Simulation summary

Compound & Space group & System & Functional & Result \\
\hline
Cd3TeS2 & Cc & start: r²SCAN & GW (G₀W₀@r²SCAN) & calculated band gap E_g 1.91 eV \\
monoclinic Pb2BrCl3 & C2/m & - & GLLB-SC & calculated offset of the lowest direct bandgap above the fundamental bandgap with the GLLB-SC functional 0.12 eV \\